Calculated properties

## Mo₃ReS₈ (#25)
r²SCAN+rVV10 results
density: 5.619 g/cm³
mean distance to the nearest neighbour: 2.391 Å
lattice constant a: 3.165 Å
lattice constant b: 12.39 Å
lattice constant c: 5.506 Å
mean distance from the S site to its 3 nearest neighbours: 2.402 Å

## InGa₃Se₄ (#156)
PBE+D3(BJ) results
hole mass (harmonic mean over directions): 0.184 m_e